BaSrLaNbO6 in P222 was studied in r2SCAN shifted to the HSE06 gap, where its refractive index at 589 nm (along a) equals 2.09, its refractive index at 589 nm (along b) equals 2.09 and its refractive index at 589 nm (along c) equals 2.08.
Li9Ge4 in Cmcm was studied in r2SCAN, where its colour CIELAB (L*) equals 60, its colour CIELAB (a*) equals 9, its colour CIELAB (b*) equals 0.00 and its colour CIELAB (C*) equals 9.
Within r2SCAN+rVV10, Na2LiGaBr4 in Imma is found to have a mean Bader basin volume (Na) of 9.6 Å³, a mean Bader basin volume (Li) of 4.4 Å³, a mean Bader basin volume (Ga) of 22.1 Å³ and a mean Bader basin volume (Br) of 40.2 Å³.
Rb2DyBiSe4 in P2/m was studied in r2SCAN+rVV10, where its distance to the next valence band equals 0.28 eV.
C13H10FNO4S in Pc was studied in HSE06, where its computed band gap with spin-orbit coupling equals 3.72 eV.
V2Ru3Ir3 in P-6m2 was studied in r2SCAN, where its electrons per atom (filled shells, V 3d) equals 3.8, its band centre from the Fermi level (filled shells, V 3d) equals -2.03 eV, its electrons per atom (filled shells, Ru 4d) equals 7.2, its band centre from the Fermi level (filled shells, Ru 4d) equals -2.83 eV, its electrons per atom (filled shells, Ir 5d) equals 7.8 and its band centre from the Fermi level (filled shells, Ir 5d) equals -3.69 eV.
LaPt3Ge in Cmcm was studied in r2SCAN, where its nearest neighbours (Pt–Ge) equals 2.40 Å and its nearest neighbours (La–Pt) equals 2.96 Å.
Within r2SCAN+rVV10 shifted to the HSE06 gap, C11H10O4 in P-1 is found to have a refractive index at 589 nm (at 41° from b) of 1.59, a refractive index at 589 nm (at 29° from c) of 1.83 and a refractive index at 589 nm (at 50° from b) of 1.91.